Calculated properties

At the LAK level, Co3BSn [Pm-3m] (+2.25% shear strain between [001] and [110]) shows a near-Fermi-level density of states (DOS, window half-width ≈ 0.2 eV) of 0.745 states/eV per atom, an E(ε) − E(0) of 1.097 meV/atom and a τ_shear of 1.380 GPa.